Calculated properties

| crystal | space group | case | theory | remark | result |
|---|---|---|---|---|---|
| MnTiSb2 | P-3m1 | spins parallel | DFT (PBEsol) | - | DOS near E_F (about ±0.4 eV) 0.834 states/eV per atom; electron spin polarization in an energy window around E_F -1.36 %; largest atomic spin magnetic moment 2.967 μ_B |
| GeNi2SiZr | No. 107 | - | DFT (LDA) | - | DOS near E_F (about ±0.4 eV) 0.627 states/eV per atom |
| Ba5Ga5Sn | No. 187 | - | DFT (LDA) | - | DOS near E_F (about ±0.4 eV) 0.410 states/eV per atom |
| O4VW | No. 31 | - | TM | - | DOS near E_F (about ±0.4 eV) 0.419 states/eV per atom; electron spin polarization in an energy window around E_F 38.21 %; largest atomic spin magnetic moment 1.420 μ_B |
| Al6CoGe2 | No. 189 | P-62m ordering, 50% unlike pairs | DFT (r2SCAN) | - | DOS near E_F (about ±0.4 eV) 0.228 states/eV per atom |
| S10V4Zr | No. 164 | - | rev-vdW-DF2 | - | DOS near E_F (about ±0.4 eV) 0.602 states/eV per atom; electron spin polarization in an energy window around E_F 17.65 %; largest atomic spin magnetic moment 0.698 μ_B |
| Co3Fe2Mn3 | No. 25 | - | SOGGA | doubtful | DOS near E_F (about ±0.4 eV) 1.206 states/eV per atom; largest atomic spin magnetic moment 1.742 μ_B |
| FeMn2Pt9 | No. 164 | - | r²SCAN+rVV10 | - | DOS near E_F (about ±0.4 eV) 0.618 states/eV per atom; electron spin polarization in an energy window around E_F 10.05 %; largest atomic spin magnetic moment 4.122 μ_B |